Simulation summary

FeCo2PdN [P4/mmm] / HSE12s / magnetization M 1.44 Bohr magnetons per atom
NaBiHf2O6 [R3, No. 146] / MACE-MPA-0 (machine-learned potential) / bulk modulus K 120 GPa
AuGaO2 [R-3m], at 10 GPa / r2SCAN / volume per atom 11.4 A^3/atom
Pb3SeTe2 [Immm], +2% biaxial strain in the (001) plane, other dimensions held / PBEsol / energy relative to the unstrained structure 8.381 meV per atom / ⟨σ∥⟩ (tension positive) 2.016 GPa
RuIrNiAl3 [P4mm, No. 99] / LDA / DOS within ~0.2 eV of EF 0.268 states/eV per atom
Pd2ZnAl [P4/mmm, No. 123] / LAK / volume per atom 14.9 A^3/atom
ZrNbAlC [P6_3mc, No. 186] / SevenNet-0 (machine-learned potential) / c44 51.11 GPa / ν (Hill average) 0.341 / longitudinal sound velocity vl (polycrystalline) 5.788 km/s / polycrystalline transverse sound velocity 2.841 km/s / θD from elastic constants 376.0 K
GeBi2Se4 [R-3m] / r2SCAN (remark: doubtful: it includes the strain energy of another functional's geometry) / E_f -0.34 eV atom⁻¹
TiMoWAl [P4mm, No. 99] / PBEsol / E_f -0.20 eV atom⁻¹
In2Ga3BP6 [Pmm2] / PBEsol / E_f -0.18 eV atom⁻¹
ordered Mg0.25Cd0.25Zn0.5 [I4/mmm, No. 139] / HSE06 / volume per atom 18.4 A^3/atom
SnSi3CGe3 [R3m, No. 160] / HSE12s+SOC / DOS within ~0.2 eV of EF 0.015 states/eV per atom
MoCuNi2 [I-4m2] / PBEsol (remark: without LO-TO splitting) / highest phonon wavenumber at q = 0 (without LO–TO splitting) 275 1/cm
Ga7AlAs7Sb [R3m] / PBEsol / shear modulus (VRH average) 39.27 GPa / polycrystalline Young's modulus (Hill) 98.37 GPa / c11 124.4 GPa / c12 41.34 GPa / c13 32.64 GPa / c33 134.2 GPa
ordered HgS0.8Te0.2 [I-4, No. 82] / r2SCAN / volume per atom 27.7 A^3/atom
4H-carborundum, -2.4% (0001) biaxial strain / GFN1-xTB (tight binding) / calculated band gap 2.26 eV; vs expt.: unstrained SiC (4H, P63mc): band gap = 3.27 eV